First-principles data

r2SCAN+rVV10 gives Te₂Cl in #62 a conduction-band effective mass of 1.34 mₑ.
HSE06 gives GeAs₂Te₂ in #12 a calculated energy band gap of 0.00 eV.